trigonal Al1 B1 P2 in P3m1, #156, -2% [11-20] uniaxial strain
functional: SCAN0
calculated energy gap: 1.8 eV

trigonal Al1 Ir1 in P3m1, #156
functional: OFR2
volume: 14 A^3/atom

ScGaN2 in Cmmm
functional: LDA
calculated energy gap: 1.0 eV

MgPtCu4 in F-43m
functional: PBEsol
bulk modulus: 153 GPa

triclinic Ag1 Ge1 In1 S1 Te3 in P1, #1
functional: PBEsol
ΔEf: -0.2 eV atom⁻¹

RbH2I in Pmmn, on the lattice of CsH2I
functional: HSE06
calculated min. direct gap: 5.301 eV

tetragonal Ag2 Cd1 Ge1 O4 in I-4, #82
functional: r2SCAN
volume: 15 A^3/atom

monoclinic F6 K2 Pb1 Sn1 in Pm, #6
functional: LDA
volume: 18 A^3/atom

Cu2HgSnTe3Se in Cm
functional: r2SCAN
ΔEf: -0.2 eV atom⁻¹

Cd2Cu5O7 in R3m
functional: SCAN+rVV10
density of electronic states g(E) within roughly 0.4 eV on either side of the Fermi level: 0.852 states/eV per atom

Cd6S5Te in P3m1
functional: MS2
remark: doubtful: it includes the strain energy of another functional's geometry
ΔEf: -0.6 eV atom⁻¹

ilmenite zinc metastannate, +3% equibiaxial strain in (0001)
functional: PBEsol
lowest zone-center optical phonon frequency (negative if imaginary): 100.3 1/cm

Al4NAs2P in P3m1
functional: r2SCAN
volume: 19 A^3/atom

monoclinic As4 Co1 Mn1 in P2/m, #10
functional: MACE-MPA-0 (machine-learned potential)
volume: 16 A^3/atom

tetragonal Al6 Nb2 Ni3 Rh1 in I4mm, #107, at 10 gigapascals
functional: PBEsol
volume: 13 A^3/atom

triclinic ordered Si₀.₇₅Ge₀.₂₅TeI in P1, #1
functional: rVV10
remark: doubtful: it relaxed to a cell whose proportions differ from the given one's by over 8%
volume: 36 A^3/atom

Sn2PbSi in P3m1
functional: r2SCAN+SOC
density of electronic states g(E) within roughly 0.2 eV on either side of the Fermi level: 0.169 states/eV per atom

cubic Ta3 Zn1 in Pm-3n, #223
functional: HSE06
ΔEf: 0.1 eV atom⁻¹

rhombohedral Al1 In4 N2 Sb3 in R3m, #160, at the lattice parameters of In₄AlN₂As₃
functional: HSE06
calculated energy gap: 0.0 eV

rhombohedral Ba2 Cs1 I1 O6 in R3, #146
functional: PBEsol
C44: 15.11 GPa
highest phonon frequency at q = 0 for the cell used in the calculation: 664.0 1/cm
ν (Hill average): 0.319
vL (polycrystal): 3.611 km s⁻¹
transverse acoustic velocity vT in polycrystalline form: 1.862 km s⁻¹
θD from elastic constants: 229.0 K

tetragonal In1 Pt1 Ru2 in I4/mmm, #139
functional: r2SCAN
remark: doubtful
ħω_p,c: 4.237 eV

V3Zn4 in P6/mmm
functional: LDA
volume: 13 A^3/atom

rhombohedral ordered In₀.₂Al₀.₈P₀.₂As₀.₈ in R3m, #160, +2% equibiaxial strain in (0001)
functional: HSE06
calculated min. direct gap: 1.793 eV

orthorhombic In1 N4 Sc2 Y1 in Cmmm, #65
functional: PBEsol+SOC
calculated energy gap: 0.7 eV